HSE06 gives beryllium zinc lead arsenide (BeZnPb₂As₄) in I4̄ a volume of 24.9 Å³ per atom.

mBJ predicts that BaCdPH in P6₃mc (on the lattice of BaCaPH) has a calculated band gap of 1.51 eV.

PBEsol predicts that Na₂AgAsTe₄ in I4̄ (remark: doubtful: two programs disagree under PBEsol) has a lowest optical phonon at the zone centre (negative if imaginary) of -29.98 cm⁻¹.

LDA gives ZrSe2 in Pbca a volume of 21.8 Å³ per atom.